Calculated properties

Task: estimate the r²SCAN result for TaSi4C5 (#8).
Answer: mean density of states in a window of roughly ±0.2 eV centred on E_F 0.200 states/eV per atom

Task: estimate the HSE result for LaPt4Pd (#216).
Answer: mean density of states in a window of roughly ±0.2 eV centred on E_F 0.369 states/eV per atom, Hill shear modulus 69.62 GPa, VRH-averaged elastic modulus E 184.6 GPa, C11 255.1 GPa, C12 136.6 GPa and C44 77.57 GPa

Task: estimate the r²SCAN result for TiNbRh4Al2 (#25) (using the TiNbCo4Al2 cell parameters) (remark: doubtful: the average over energy may be far from the value at the Fermi level itself, and can even change the other way).
Answer: mean density of states in a window of roughly ±0.2 eV centred on E_F 0.586 states/eV per atom

Q: What does AM05 give for Y4ZrAl5 (#123)?
A: The mean density of states in a window of roughly ±0.2 eV centred on E_F is 0.580 states/eV per atom.